DFT results

Calculations on SiH(CH3)3 on iridium(111) with a Me-amd precoverage of 2.5 per nm² (1.61 nm² cell, Me-amd: N,N'-dimethylacetamidinate) with rev-vdW-DF2 yield a longest C–Si bond in the adsorbed species of 1.89 angstrom and a silicon–hydrogen bond length in the adsorbate of 1.51 angstrom.